Calculated properties

α-WB (space group I41/amd), +0.8% biaxial strain in the (001) plane | MACE-MPA-0 (machine-learned potential) | strain energy per atom: 2.776 meV atom⁻¹ | average in-plane normal stress (+ tensile, − compressive): 5.293 GPa
Co3Cu (space group I4/mmm), -0.8% biaxial strain in the (110) plane | MEAM (force field) | strain energy per atom: 1.531 meV atom⁻¹ | average in-plane normal stress (+ tensile, − compressive): -2.702 GPa
SrHgPBr (space group Pmm2), +2% [010] uniaxial strain | revPBE+D3(BJ) | strain energy per atom: 1.636 meV atom⁻¹ | stress along the uniaxial loading direction (positive for tension): 0.932 GPa
wurtzite BN, ε<sub>biax</sub> = -3% in the (0001) plane | non-SCC DFTB (tight binding) | strain energy per atom: 30.12 meV atom⁻¹ | average in-plane normal stress (+ tensile, − compressive): -27.56 GPa
rutile GeO<sub>2</sub>, under +3% shear between [110] and [001] | rigid-ion Morse (force field) | strain energy per atom: 4.470 meV atom⁻¹ | σ<sub>shear</sub>: 5.083 GPa
InGaPAs (space group Pmm2), +1.5% biaxial strain in the (001) plane, other dimensions held | MACE-MPA-0+D3(BJ) (machine-learned potential) | strain energy per atom: 4.994 meV atom⁻¹ | average in-plane normal stress (+ tensile, − compressive): 2.101 GPa
HfTa<sub>2</sub>ZrSi<sub>4</sub> (space group Pmm2), ε<sub>biax</sub> = -2% in the (001) plane | r2SCAN meta-GGA (remark: doubtful) | strain energy per atom: 5.606 meV atom⁻¹
W<sub>2</sub>CrAlN<sub>2</sub> (space group P4mm), ε<sub>biax</sub> = -1.5% in the (001) plane | SevenNet-0 (machine-learned potential) (remark: doubtful: it relaxed to a cell whose proportions differ from the given one's by over 8%) | strain energy per atom: 8.005 meV atom⁻¹ | average in-plane normal stress (+ tensile, − compressive): -7.468 GPa
WMoAl<sub>10</sub> (space group P312), ε<sub>biax</sub> = -1% in the (10-10) plane | EAM (force field) | strain energy per atom: 1.053 meV atom⁻¹ | average in-plane normal stress (+ tensile, − compressive): -1.021 GPa
Ga<sub>5</sub>AlP<sub>3</sub>As<sub>3</sub> (space group Cm), -1% [100] uniaxial strain | PET-OMat-S (machine-learned potential) | strain energy per atom: 0.577 meV atom⁻¹ | stress along the uniaxial loading direction (positive for tension): -0.820 GPa
SnGe (space group R-3m), (0001) plane strained biaxially by +3%, remaining dimensions unchanged | GFN1-xTB (tight binding) | strain energy per atom: 16.46 meV atom⁻¹ | average in-plane normal stress (+ tensile, − compressive): 2.754 GPa
TaW<sub>4</sub> (space group C2/m), ε<sub>biax</sub> = -1.2% in the (001) plane | EAM (force field) | strain energy per atom: 7.549 meV atom⁻¹ | average in-plane normal stress (+ tensile, − compressive): -6.282 GPa
Sr<sub>2</sub>CuO<sub>2</sub>I<sub>2</sub> (space group I4/mmm), -1.6% [110] uniaxial strain | DFT-LDA | strain energy per atom: 2.192 meV atom⁻¹ | stress along the uniaxial loading direction (positive for tension): -2.025 GPa
NiMoP2 (space group P63/mmc), +2.4% uniaxial strain along [0001], other dimensions held | MACE-MPA-0 (machine-learned potential) | strain energy per atom: 7.111 meV atom⁻¹ | stress along the uniaxial loading direction (positive for tension): 6.749 GPa
ScBi<sub>2</sub>GaO<sub>6</sub> (space group R3), -1.5% [0001] uniaxial strain | GGA-PBEsol | strain energy per atom: 1.400 meV atom⁻¹ | stress along the uniaxial loading direction (positive for tension): -2.043 GPa
beta-Li<sub>2</sub>SO<sub>4</sub> (space group P2<sub>1</sub>/c), under uniaxial strain of -3% in the [010] direction, other dimensions fixed | GGA-PBE | strain energy per atom: 3.412 meV atom⁻¹ | stress along the uniaxial loading direction (positive for tension): -2.386 GPa